We ran transition-state theory with Eckart tunneling on ωB97M-V//ωB97X-D3(BJ) on the gas-phase reaction SiCl(CH3)3 + SiH3OH → Si(CH3)3(OSiH3) + HCl (second reactant: a molecular model of a lone silanol, in its smallest model; surface modeled: silica) (remark: not checked against measurements) and found that its log10 of the rate constant in cm³ molecule⁻¹ s⁻¹ (100 °C, high-pressure limit) is -29.6, its log10 of the rate constant in cm³ molecule⁻¹ s⁻¹ (200 °C, high-pressure limit) is -26.5, its log10 of the rate constant in cm³ molecule⁻¹ s⁻¹ (300 °C, high-pressure limit) is -24.5 and its log10 of the rate constant in cm³ molecule⁻¹ s⁻¹ (400 °C, high-pressure limit) is -23.0.
We ran transition-state theory with Eckart tunneling on PW6B95-D3(BJ)//ωB97X-D3(BJ) on the gas-phase reaction Ru(cyclo[CHCHCHCHN])(EtCp) + Si(NH2)4 → Ru(EtCp)(NH2) + Si(NH2)3(cyclo[NCHCHCHCH]) (second reactant: a molecular model of an amino group; surface modeled: silicon nitride) (remark: not checked against measurements; in ωB97M-V at 300 °C it's limited by the products' separation, so only an upper bound) and found that its log10 of the rate constant in cm³ molecule⁻¹ s⁻¹ (100 °C, high-pressure limit) is -35.0, its log10 of the rate constant in cm³ molecule⁻¹ s⁻¹ (200 °C, high-pressure limit) is -29.2, its log10 of the rate constant in cm³ molecule⁻¹ s⁻¹ (300 °C, high-pressure limit) is -25.6 and its log10 of the rate constant in cm³ molecule⁻¹ s⁻¹ (400 °C, high-pressure limit) is -23.5.